Simulation summary

Q: What does r2SCAN+rVV10 give for MgIn3N4 (No. 215)?
A: The atomic volume is 14.9 Å^3/atom.